PdS2 [Pbca], neutral Pd interstitial, 24-atom cell, S-rich by PET-MAD-S 1.6 (machine-learned potential) (remark: doubtful: it relaxed to a cell whose proportions differ from the given one's by over 8%) → ΔEf 2.0 eV
willemite-II Si3N4, neutral N vacancy, 28-atom cell, Si-rich by DFT (LDA) (remark: doubtful: it includes the strain energy of another functional's geometry) → ΔEf 3.5 eV
GaSe, neutral Se vacancy in a sheet, 64-atom cell, Ga-rich by DFT-r2SCAN (remark: doubtful: it includes the strain energy of another functional's geometry) → ΔEf 1.9 eV
TlGaSSe [P3m1], neutral S vacancy (next to 3 Tl), 32-atom cell, from the pure elements by PET-OMat-S+D3(BJ) (machine-learned potential) → ΔEf 1.3 eV
AsSbSTe2, neutral Sb antisite on the Te site (3-fold site) in a sheet, under +1.6% of biaxial strain in its plane, 35-atom cell, from the pure elements by PET-OMat-S (machine-learned potential) → ΔEf 0.1 eV
Zr2Ta5C7 [C2/m], neutral Zr-on-Ta antisite (site 3 of 3), 28-atom cell, from the pure elements by PW91 (remark: doubtful: it includes the strain energy of another functional's geometry) → ΔEf -0.4 eV
MoSi3C4 [P3m1], neutral C interstitial, 32-atom cell, from the pure elements by RPBE (remark: doubtful: it includes the strain energy of another functional's geometry) → ΔEf 1.9 eV
W3MoSe4Te4 [Pm], neutral Te vacancy (site 1 of 4), 24-atom cell, from the pure elements by MACE-MPA-0 (machine-learned potential) (remark: doubtful: it includes the strain energy of another functional's geometry) → ΔEf 1.8 eV